{"compound": "BaO₆Te₂", "space_group": "Cmcm", "system": "(010) face, top layer Ba, then O and 4 O, from the bulk band edges", "method": "HSE", "conduction band minimum below the vacuum level [eV]": 0.54}
{"compound": "Al₂S₃", "space_group": "R3̄c", "system": "(101̄1) face, top layer S, then Al, S and Al, from the bulk band edges", "method": "HSE", "conduction band minimum below the vacuum level [eV]": 4.22}
{"compound": "C₉H₁₀AgNO₂", "space_group": "P2₁", "system": "(012) face, top layer H (out of CNH₃), then CH₂ (out of Ag₂C₃H₂), a half layer of C, 2 C, CH₃ (out of CH₄), CH, 2 H (out of CH₂), O, 2 H, CNH₂ (out of CNH₃) and CH, from the bulk band edges", "method": "HSE", "conduction band minimum below the vacuum level [eV]": 1.30}
{"compound": "F₂HNa", "space_group": "Pnnm", "system": "(010) face, top layer F, then NaH, from the bulk band edges", "method": "HSE", "conduction band minimum below the vacuum level [eV]": 0.82}
{"compound": "CrCs₂O₄", "space_group": "Pnma", "system": "(101) face, top layer 2 O, then Cs, from the bulk band edges", "method": "HSE", "conduction band minimum below the vacuum level [eV]": 2.18}
{"compound": "C₆H₄Cl₂CuN₂S", "space_group": "P2₁/m", "system": "(100) face, top layer 2 Cl, then C₄N₂H₂S, from the bulk band edges", "method": "HSE", "conduction band minimum below the vacuum level [eV]": 5.23}
{"compound": "Sr2MnGe2O7", "space_group": "P-421m", "system": "(110) surface, ending in GeO over 2 O, from the bulk band edges", "method": "r²SCAN+U", "conduction band minimum below the vacuum level [eV]": 2.52}
{"compound": "Mg(ClO4)2", "space_group": "P21/c", "system": "(011) surface, ending in O over half a plane of O, Cl and 2 O, from the bulk band edges", "method": "r²SCAN", "conduction band minimum below the vacuum level [eV]": 3.10}
{"compound": "BeTe₄Zn₃", "space_group": "I4̄2m", "system": "(001) face, top layer a half layer of Zn, then 2 Te, from the bulk band edges", "method": "HSE", "conduction band minimum below the vacuum level [eV]": 2.56}
{"compound": "Ba4Hf3S10", "space_group": "I4/mmm", "system": "(100) surface, ending in Ba4Hf3S10 over Ba4Hf3S10, from the bulk band edges", "method": "HSE", "conduction band minimum below the vacuum level [eV]": 3.86}
{"compound": "Nb₆O₁₆Sr", "space_group": "Amm2", "system": "(010) face, top layer Nb₂O₂, then O, from the bulk band edges", "method": "r²SCAN", "conduction band minimum below the vacuum level [eV]": 4.20}
{"compound": "O₄SnSr₂", "space_group": "P4₂/ncm", "system": "(100) face, top layer a half layer of O, then O, from the bulk band edges", "method": "HSE", "conduction band minimum below the vacuum level [eV]": 2.48}
{"compound": "Ca₂FSb", "space_group": "Cmce", "system": "(110) face, top layer Sb, then Ca, from the bulk band edges", "method": "r²SCAN+rVV10", "conduction band minimum below the vacuum level [eV]": 2.41}
{"compound": "monoclinic CrO₄Sr", "system": "(011) face, top layer O, then O and Sr, from the bulk band edges", "method": "r²SCAN", "conduction band minimum below the vacuum level [eV]": 4.42}
{"compound": "AuBiNa₂", "space_group": "Cmcm", "system": "(110) face, top layer a half layer of Na, then Bi, from the bulk band edges", "method": "r²SCAN+rVV10", "conduction band minimum below the vacuum level [eV]": 2.91}
{"compound": "MnNiSe₂", "space_group": "P3̄m1", "system": "(101̄1) face, top layer a half layer of Ni, then Se, from the bulk band edges", "method": "r²SCAN", "conduction band minimum below the vacuum level [eV]": 4.94}